DFT results

- shandite-type Ni$_{3}$In$_{2}$Se$_{2}$, biaxially strained by +2% in the (0001) plane, cell otherwise fixed: r2SCAN mean distance to the nearest neighbour 2.425 Å, shortest distance from Ni to its first shell of neighbours 2.272 Å, longest distance from Ni to its first shell of neighbours 2.272 Å
- Sc$_{4}$SnTe$_{3}$ [Pm$\bar{3}$m], lattice parameters set to Sc$_{4}$GeTe$_{3}$ values: PBEsol mean distance to the nearest neighbour 2.861 Å, mean distance from the Sn site to its 6 nearest neighbours 2.861 Å
- WRu [Pm-3m], on the lattice of TiRu: r2SCAN mean distance to the nearest neighbour 2.655 Å, mean distance from the W site to its 8 nearest neighbours 2.655 Å
- Rb$_{3}$ErV$_{2}$O$_{8}$ [P$\bar{3}$m1], biaxially strained by +2.4% in the (11$\bar{2}$0) plane, cell otherwise fixed: PBEsol (remark: not the ground state) mean distance to the nearest neighbour 2.009 Å, shortest distance from Er to its first shell of neighbours 2.238 Å, longest distance from Er to its first shell of neighbours 2.273 Å